Computed values

Within r2SCAN on r2SCAN+rVV10 geometries, a surface N atom (bonded to H and Si, and to Hf of the adsorbate; accepting an H bond from N, donating an H bond to N; 0.1 Å above the adsorbate-free surface's top heavy atom) beside the adsorbed product of the step N-Hf(C5H5)(NMe2)2* + N2H4 → N-Hf(C5H5)(NMe2)(NHNH2)* + HNMe2 (earlier: HfCp(NMe2)3 binds at N-H and loses NMe2 as HNMe2) on β-Si₃N₄(0001) termination carrying 6.0 NH₂ + 6.0 NH per nm² (coverage 0.67 × 10¹⁴ cm⁻²) (remark: the product may have lower forms) is found to have a Bader effective charge of nitrogen in the ground state of -1.81 e and a final-state Bader charge of N, including the core-hole charge of -1.49 e. Within r2SCAN, a B–vacancy defect pair (B_Al–V_N) in w-AlN (defect charge of +1) (remark: the vacancy's electrons may be shared out unevenly) is found to have an average partial charge from Bader analysis of 3 nitrogen atoms 2.0 Å away from the defect center of -2.35 e, a 2-atom average QTAIM charge for the lower-valued of 2 kinds of Al site 2.6 Å from the defect centre of 1.83 e, an Al QTAIM charge (single atom, 2.6 Å from the defect centre, higher-valued of 2 site types there) of 1.99 e, a Bader charge of one Al atom 2.8 Å from the defect center of 2.40 e, a Bader charge of one N atom 2.9 Å from the defect center of -2.39 e and a Bader charge of one Al atom 3.1 Å from the defect center of 2.40 e. Within r2SCAN, Li on Ga's site in wurtzite GaN in P63mc (charge -2, atom: N with 3 Ga at 1.88 to 1.89 Å and 1 Li at 2.03 Å, 2.0 Å from the defect) is found to have a ground-state partial charge on nitrogen from Bader analysis of -1.65 e and a Δq_Bader(N) relative to the pristine bulk of -0.04 e.